DFT results

dried amorphous SiO₂ surface exposing strained silicon atoms and bearing 1.4 free OH groups per square nanometer, band of the bend of OH bonded to Si (mixed with the Si-O stretch of OH bonded to Si; one mode per cell) at the reacting site before the step O-H* + HfCl4 → O-HfCl3* + HCl, 1.5 nm² cell by rev-vdW-DF2 (remark: not checked against measurements; one small patch, and a learned potential made the glass) => infrared intensity per cell for polarization perpendicular to the surface 57 km/mol